First-principles data

Q: What does HSE06 give for the (101) surface plane of Mo<sub>4</sub>VGeSi<sub>2</sub> (I4/mcm) (8.6 Å slab)?
A: The computed band-gap energy is 0.0 eV.

Task: estimate the HSE06+D3(BJ) result for a sheet of PdZrWSe6 (Cm) (2 layers).
Answer: computed band-gap energy 0.0 eV

Task: estimate the vdW-DF result for CaSr<sub>2</sub>GeTe<sub>4</sub> (P2/m).
Answer: computed band-gap energy 1.8 eV

Task: estimate the MS-B86bl result for the (100) surface plane of Sn<sub>2</sub>Ag<sub>2</sub>Ba (I4/mmm) (4.8 Å slab).
Answer: computed band-gap energy 0.0 eV